First-principles data

MACE-MPA-0 (machine-learned potential) gives Hf2SnGeO8 (Cmmm) a lowest optical phonon at the zone centre (negative if imaginary) of 86.44 cm⁻¹.